First-principles data

At the r²SCAN on HSE06 geometries level, Re on Mg's site in MgO (Fm-3m) (charge +2, spin 3/2, about Oh symmetry, nucleus: Re with 6 O at 2.04 Å, part of the defect and with the most spin) (remark: transition-metal guests' couplings missed their lab check; the orbital term is left out, and may be large) shows an axial ¹⁸⁷Re hyperfine coupling b (A∥ = a + 2b) of 0.00 MHz.